* Σ37 (743)[-111] symmetric tilt grain boundary in fcc Rh: r2SCAN maximum interstitial hole radius (hole center to nearest nucleus) 2.20 Å
* symmetric Σ57 (558) tilt boundary about [1-10] in bcc-Mo: r2SCAN maximum interstitial hole radius (hole center to nearest nucleus) 2.09 Å
* the Σ13 (320)[001] symmetric tilt grain boundary in fcc Ir: r2SCAN maximum interstitial hole radius (hole center to nearest nucleus) 2.21 Å
* Σ33 [11-2](714) symmetric tilt boundary in NiAl (CsCl structure): r2SCAN maximum interstitial hole radius (hole center to nearest nucleus) 2.08 Å